Simulation summary

formula; system; method; remark; energy relative to the rutile phase [meV per formula unit]
anatase-phase TiO2 in which 1 Ga and 1 Ta replace Ti atoms in a cell of 8 formula units; lowest-energy config. found, stress σ = 0; r2SCAN+rVV10; "this method missed its lab check; these methods wrongly put other TiO2 phases below rutile"; 11.1
anatase-phase TiO2 in which 1 Ca and 2 Ta replace Ti atoms in a cell of 8 formula units; lowest-energy config. found, stress σ = 0; HSE06 on r2SCAN+rVV10 geometries; "the same calculation in r2SCAN+rVV10 missed its lab check; these methods wrongly put other TiO2 phases below rutile"; -99.6